According to TASK on r2SCAN geometries, 3C-SiC (F-43m) with Zn on 3.12% of the C sites (1.5×10²¹ cm⁻³) (periodic array of neutral dopants, at the undoped r2SCAN lattice, no spin-orbit coupling) (remark: not checked against measurements; the valence band edge is ill-defined) has a calculated mean position of the minority-spin Zn p level in the band gap with respect to the valence band top of 1.87 eV, a calculated bottom of the minority-spin zinc p level in the gap above the valence band edge of 1.61 eV, a calculated E_top of the minority-spin Zn p gap level − E_VBM of 2.16 eV, a minority-spin in-gap Zn p level occupation of 51 % and a fraction on the zinc atom of the minority-spin Zn p level in the gap of 29 %.